Computed values

## Mo2 V1 (I4/mmm, no. 139)
DFT (PBEsol) results
resistivity times mean free path, ρλ (in the basal plane): 7.202 10⁻¹⁶ Ω m²
resistivity times mean free path, ρλ (along c): 7.354 10⁻¹⁶ Ω m²

## Ni2Al (I4/mmm), on the lattice of Pt2Al
r2SCAN meta-GGA results
resistivity times mean free path, ρλ (in the basal plane): 9.685 10⁻¹⁶ Ω m²
resistivity times mean free path, ρλ (along c): 9.149 10⁻¹⁶ Ω m²

## Au3 Ca2 Sr1 (P4/mmm, no. 123)
DFT (PBEsol) results
resistivity times mean free path, ρλ (in the basal plane): 10.09 10⁻¹⁶ Ω m²
resistivity times mean free path, ρλ (along c): 12.01 10⁻¹⁶ Ω m²
Poisson's ratio (Hill average): 0.316
longitudinal speed of sound in a polycrystal: 3.088 km/s
transverse speed of sound in a polycrystal: 1.602 km/s
elastic Debye temperature: 185.4 K

## Pt1 Ru1 (P4/nmm, no. 129)
DFT (PBEsol) results
resistivity times mean free path, ρλ (in the basal plane): 4.550 10⁻¹⁶ Ω m²
resistivity times mean free path, ρλ (along c): 9.690 10⁻¹⁶ Ω m²

## Hf4 P1 Zn1 (I422, no. 97)
DFT (PBEsol) results
resistivity times mean free path, ρλ (in the basal plane): 14.41 10⁻¹⁶ Ω m²
resistivity times mean free path, ρλ (along c): 12.34 10⁻¹⁶ Ω m²
Poisson's ratio (Hill average): 0.269
longitudinal speed of sound in a polycrystal: 4.410 km/s
transverse speed of sound in a polycrystal: 2.480 km/s
elastic Debye temperature: 313.5 K

## As2 Ba1 Cu1 Zn1 (I4̄m2, no. 119)
DFT (PBEsol) results
resistivity times mean free path, ρλ (in the basal plane): 19.55 10⁻¹⁶ Ω m²
resistivity times mean free path, ρλ (along c): 19.99 10⁻¹⁶ Ω m²
Poisson's ratio (Hill average): 0.311
longitudinal speed of sound in a polycrystal: 3.821 km/s
transverse speed of sound in a polycrystal: 2.000 km/s
elastic Debye temperature: 242.0 K

## Hf1 Sb1 Ti1 (I4mm, no. 107), on the lattice of TiNbSb
DFT (PBEsol) results
resistivity times mean free path, ρλ (in the basal plane): 17.13 10⁻¹⁶ Ω m²
resistivity times mean free path, ρλ (along c): 8.433 10⁻¹⁶ Ω m²

## Ag2 Pd3 Zn1 (P4/mmm, no. 123)
DFT (PBEsol) results
resistivity times mean free path, ρλ (in the basal plane): 10.21 10⁻¹⁶ Ω m²
resistivity times mean free path, ρλ (along c): 12.89 10⁻¹⁶ Ω m²
Poisson's ratio (Hill average): 0.363
longitudinal speed of sound in a polycrystal: 4.459 km/s
transverse speed of sound in a polycrystal: 2.066 km/s
elastic Debye temperature: 281.4 K

## β-Sn (I4₁/amd, no. 141)
MS0 results
resistivity times mean free path, ρλ (in the basal plane): 8.169 10⁻¹⁶ Ω m²
resistivity times mean free path, ρλ (along c): 9.184 10⁻¹⁶ Ω m²

## BaCaAu2 (P4/mmm)
DFT (PBEsol) results
resistivity times mean free path, ρλ (in the basal plane): 13.58 10⁻¹⁶ Ω m²
resistivity times mean free path, ρλ (along c): 14.40 10⁻¹⁶ Ω m²
Poisson's ratio (Hill average): 0.324
longitudinal speed of sound in a polycrystal: 2.796 km/s
transverse speed of sound in a polycrystal: 1.428 km/s
elastic Debye temperature: 160.2 K

## Ti3 W1 Zr2 (R3̄m, no. 166)
DFT (PBEsol) results
resistivity times mean free path, ρλ (in the basal plane): 11.46 10⁻¹⁶ Ω m²
resistivity times mean free path, ρλ (along c): 10.34 10⁻¹⁶ Ω m²
Poisson's ratio (Hill average): 0.387
longitudinal speed of sound in a polycrystal: 4.696 km/s
transverse speed of sound in a polycrystal: 2.017 km/s
elastic Debye temperature: 257.5 K

## Mo (Im-3m), -3% uniaxial strain along [001]
DFT (PBEsol) results
resistivity times mean free path, ρλ (in the basal plane): 5.769 10⁻¹⁶ Ω m²
resistivity times mean free path, ρλ (along c): 5.566 10⁻¹⁶ Ω m²
energy relative to the unstrained cell: 19.58 meV/atom
uniaxial stress, positive in tension: -13.15 GPa

## Ag1 Mg3 Pt2 (P4/mmm, no. 123)
DFT (PBEsol) results
resistivity times mean free path, ρλ (in the basal plane): 13.43 10⁻¹⁶ Ω m²
resistivity times mean free path, ρλ (along c): 10.00 10⁻¹⁶ Ω m²
Poisson's ratio (Hill average): 0.306
longitudinal speed of sound in a polycrystal: 4.120 km/s
transverse speed of sound in a polycrystal: 2.176 km/s
elastic Debye temperature: 286.6 K

## bcc K, +1% biaxial strain in the (001) plane
DFT-LDA results
resistivity times mean free path, ρλ (in the basal plane): 19.25 10⁻¹⁶ Ω m²
resistivity times mean free path, ρλ (along c): 19.23 10⁻¹⁶ Ω m²
energy relative to the unstrained cell: 0.348 meV/atom
mean in-plane stress, positive in tension: 0.103 GPa

## V2IrCu (P4/mmm)
r2SCAN meta-GGA results
resistivity times mean free path, ρλ (in the basal plane): 4.792 10⁻¹⁶ Ω m²
resistivity times mean free path, ρλ (along c): 10.68 10⁻¹⁶ Ω m²

## C2 Y1 Zr1 (P4/mmm, no. 123), on the lattice of YZrN2
DFT (PBEsol) results
resistivity times mean free path, ρλ (in the basal plane): 9.311 10⁻¹⁶ Ω m²
resistivity times mean free path, ρλ (along c): 9.442 10⁻¹⁶ Ω m²

## Al2 Ga1 Ti1 (I4/mmm, no. 139), on the lattice of ZrGaAl2
r2SCAN meta-GGA results
resistivity times mean free path, ρλ (in the basal plane): 14.55 10⁻¹⁶ Ω m²
resistivity times mean free path, ρλ (along c): 16.96 10⁻¹⁶ Ω m²

## body-centered cubic Ta, -0.5% biaxial strain in the (111) plane
DFT (PBEsol) results
resistivity times mean free path, ρλ (in the basal plane): 4.118 10⁻¹⁶ Ω m²
resistivity times mean free path, ρλ (along c): 4.084 10⁻¹⁶ Ω m²
energy relative to the unstrained cell: 0.726 meV/atom
mean in-plane stress, positive in tension: -1.428 GPa

## Sr2PtAu (P4/mmm)
r2SCAN meta-GGA results
resistivity times mean free path, ρλ (in the basal plane): 15.51 10⁻¹⁶ Ω m²
resistivity times mean free path, ρλ (along c): 17.31 10⁻¹⁶ Ω m²

## TaRuCoAl (P4mm)
DFT (PBEsol) results
resistivity times mean free path, ρλ (in the basal plane): 10.07 10⁻¹⁶ Ω m²
Poisson's ratio (Hill average): 0.313
longitudinal speed of sound in a polycrystal: 5.609 km/s
transverse speed of sound in a polycrystal: 2.929 km/s
elastic Debye temperature: 408.3 K

## Ag1 La1 Mg1 (I4/mmm, no. 139)
DFT (PBEsol) results
resistivity times mean free path, ρλ (in the basal plane): 15.26 10⁻¹⁶ Ω m²
resistivity times mean free path, ρλ (along c): 19.20 10⁻¹⁶ Ω m²
Poisson's ratio (Hill average): 0.423
longitudinal speed of sound in a polycrystal: 3.141 km/s
transverse speed of sound in a polycrystal: 1.150 km/s
elastic Debye temperature: 132.5 K

## Pd1 Rh1 (P3̄m1, no. 164)
r2SCAN meta-GGA results
resistivity times mean free path, ρλ (in the basal plane): 5.120 10⁻¹⁶ Ω m²
resistivity times mean free path, ρλ (along c): 6.785 10⁻¹⁶ Ω m²

## fcc Ir (Fm-3m), -2.25% uniaxial strain along [111]
MGGAC results
resistivity times mean free path, ρλ (in the basal plane): 3.735 10⁻¹⁶ Ω m²
resistivity times mean free path, ρλ (along c): 3.901 10⁻¹⁶ Ω m²

## Ti1 V1 Zn4 (P4/mmm, no. 123)
DFT (PBEsol) results
resistivity times mean free path, ρλ (in the basal plane): 8.527 10⁻¹⁶ Ω m²
resistivity times mean free path, ρλ (along c): 18.09 10⁻¹⁶ Ω m²
Poisson's ratio (Hill average): 0.292
longitudinal speed of sound in a polycrystal: 5.365 km/s
transverse speed of sound in a polycrystal: 2.908 km/s
elastic Debye temperature: 402.9 K